Within PBE0, jamesonite (Pb4FeSb6S14) is found to have a spin moment of Fe of 3.50 μB.